Computed values

According to PET-MAD, on a structure that it relaxed and DFT didn't, a (110)-oriented surface of B2 BeCo has a chlorine adatom adsorption energy Ead predicted by an ML potential on its own relaxed structure of -1.53 eV, a ΔE_ads of OH (ML potential for both geometry optimisation and energy) of -1.39 eV and an adsorption energy difference E_ads(Cl) − E_ads(OH) from MLIP relaxations of -0.15 eV.

At the PET-MAD, on a structure that it relaxed and DFT didn't level, a (110)-oriented surface of B2 cobalt monoaluminide shows a chlorine adatom adsorption energy Ead predicted by an ML potential on its own relaxed structure of -1.22 eV, a ΔE_ads of OH (ML potential for both geometry optimisation and energy) of -0.72 eV and an adsorption energy difference E_ads(Cl) − E_ads(OH) from MLIP relaxations of -0.50 eV.